{"formula": "F-43m GaP(100) on P-43m Cu3NbS4(100), fit 2", "xc": "r²SCAN+rVV10", "shortest distance across the interface [Å]": 2.22}
{"formula": "B3 AlSb(100) covered by cubic LaPd3(100), coincidence cell 2", "xc": "r²SCAN+rVV10", "shortest distance across the interface [Å]": 2.51, "potential step due to the interface dipole [eV]": -0.158}
{"formula": "hexagonal AlN(11-20) covered by hexagonal Ti(10-10), coincidence cell 2", "xc": "r²SCAN+rVV10", "shortest distance across the interface [Å]": 1.90, "potential step due to the interface dipole [eV]": -0.102}
{"formula": "B3 AlSb(110) covered by tetragonal Hf3Ge2(110)", "xc": "r²SCAN+rVV10", "shortest distance across the interface [Å]": 2.48, "potential step due to the interface dipole [eV]": 0.00974}
{"formula": "cubic KMgF3(100) covered by cubic La(100)", "xc": "r²SCAN+rVV10", "shortest distance across the interface [Å]": 2.79, "potential step due to the interface dipole [eV]": 1.20}
{"formula": "cubic GaP(100) covered by hexagonal ZrB2(11-20), coincidence cell 2", "xc": "r²SCAN+rVV10", "shortest distance across the interface [Å]": 2.11, "potential step due to the interface dipole [eV]": -0.351}
{"formula": "cubic NaF(100) covered by cubic Fe(100)", "xc": "r²SCAN+rVV10", "shortest distance across the interface [Å]": 2.24, "potential step due to the interface dipole [eV]": 1.62}
{"formula": "rhombohedral NaN3(01-12) covered by hexagonal Co(0001)", "xc": "r²SCAN+rVV10", "shortest distance across the interface [Å]": 2.15, "potential step due to the interface dipole [eV]": 2.00}
{"formula": "hexagonal MoSe2(0001) covered by hexagonal Ti(0001)", "xc": "r²SCAN+rVV10", "shortest distance across the interface [Å]": 2.53, "potential step due to the interface dipole [eV]": 0.0896}
{"formula": "cubic BaSe(100) covered by cubic LaPt2(111)", "xc": "r²SCAN+rVV10", "shortest distance across the interface [Å]": 2.52, "potential step due to the interface dipole [eV]": 1.57}
{"formula": "orthorhombic PtO2(010) covered by cubic Ba3SnO(110)", "xc": "r²SCAN+rVV10", "shortest distance across the interface [Å]": 2.11, "potential step due to the interface dipole [eV]": -5.73}
{"formula": "cubic ZnFe2O4(111) covered by bct In(101)", "xc": "r²SCAN+rVV10", "shortest distance across the interface [Å]": 2.14, "potential step due to the interface dipole [eV]": -1.20}
{"formula": "β-BiF3(100) covered by hexagonal Co(0001)", "xc": "r²SCAN+rVV10", "shortest distance across the interface [Å]": 2.04, "potential step due to the interface dipole [eV]": 0.545}
{"formula": "tetragonal SnO(001) covered by rhombohedral Ti5Al2C3(0001)", "xc": "r²SCAN+rVV10", "shortest distance across the interface [Å]": 2.88, "potential step due to the interface dipole [eV]": 0.851}
{"formula": "P42/mnm IrO2(110) on C2/m In2Si2O7(010)", "xc": "r²SCAN+rVV10", "shortest distance across the interface [Å]": 2.09, "potential step due to the interface dipole [eV]": 0.409}
{"formula": "hexagonal AlN(0001)A covered by hexagonal Nd(0001), coincidence cell 2", "xc": "r²SCAN+rVV10", "shortest distance across the interface [Å]": 2.37, "potential step due to the interface dipole [eV]": 0.246}
{"formula": "cubic CdF2(111) covered by hcp Er(10-11)", "xc": "r²SCAN+rVV10", "shortest distance across the interface [Å]": 2.12, "potential step due to the interface dipole [eV]": -1.34}
{"formula": "hexagonal ZnS(10-10) [4H polytype] covered by hexagonal WC(10-11)", "xc": "r²SCAN+rVV10", "shortest distance across the interface [Å]": 2.37, "potential step due to the interface dipole [eV]": -0.627}
{"formula": "hexagonal ZnO(11-20) covered by monoclinic Pd5B2(100)", "xc": "r²SCAN+rVV10", "shortest distance across the interface [Å]": 2.14, "potential step due to the interface dipole [eV]": -0.467}
{"formula": "cubic CuI(110) covered by rutile-type IrO2(101)", "xc": "r²SCAN+rVV10", "shortest distance across the interface [Å]": 1.84, "potential step due to the interface dipole [eV]": 0.753}
{"formula": "orthorhombic Ag3PS4(110) covered by bct In(110)", "xc": "r²SCAN+rVV10", "shortest distance across the interface [Å]": 2.77, "potential step due to the interface dipole [eV]": -0.688}
{"formula": "cubic NaCl(100) covered by orthorhombic YSi(111)", "xc": "r²SCAN+rVV10", "shortest distance across the interface [Å]": 2.85, "potential step due to the interface dipole [eV]": 0.885}
{"formula": "hexagonal GaN(11-20) covered by Co2Si-type Ni2Ge(001)", "xc": "r²SCAN+rVV10", "shortest distance across the interface [Å]": 1.92, "potential step due to the interface dipole [eV]": 0.187}
{"formula": "orthorhombic AlGaN2(010) [wurtzite (10-10)] covered by monoclinic NbAs2(001)", "xc": "r²SCAN+rVV10", "shortest distance across the interface [Å]": 2.03, "potential step due to the interface dipole [eV]": -0.517}
{"formula": "pyrochlore Bi2Ru2O7(111) covered by rhombohedral PdCoO2(0001)", "xc": "r²SCAN+rVV10", "shortest distance across the interface [Å]": 1.99}
{"formula": "Fm-3m InTe(100) on P63mc AlN(0001)A, fit 2", "xc": "r²SCAN+rVV10", "shortest distance across the interface [Å]": 2.13, "potential step due to the interface dipole [eV]": 1.73}
{"formula": "tetragonal Ba2PbO4(001) covered by cubic Ir(100)", "xc": "r²SCAN+rVV10", "shortest distance across the interface [Å]": 2.04, "potential step due to the interface dipole [eV]": 3.53}
{"formula": "cubic BAs(110) covered by rhombohedral PdCoO2(01-12)", "xc": "r²SCAN+rVV10", "shortest distance across the interface [Å]": 1.45, "potential step due to the interface dipole [eV]": 0.464}
{"formula": "B1 CdO(100) covered by body-centered cubic Na(100)", "xc": "r²SCAN+rVV10", "shortest distance across the interface [Å]": 2.24, "potential step due to the interface dipole [eV]": -1.03}
{"formula": "rhombohedral Ga2O3(01-12) covered by β-Ta2N(10-10)", "xc": "r²SCAN+rVV10", "shortest distance across the interface [Å]": 2.03, "potential step due to the interface dipole [eV]": 0.208}
{"formula": "cubic CaS(100) covered by hexagonal MnAs(10-10)", "xc": "r²SCAN+rVV10", "shortest distance across the interface [Å]": 2.95, "potential step due to the interface dipole [eV]": 0.853}
{"formula": "monoclinic La2SiO5(10-1) covered by β-DyH2(111)", "xc": "r²SCAN+rVV10", "shortest distance across the interface [Å]": 2.21, "potential step due to the interface dipole [eV]": 0.810}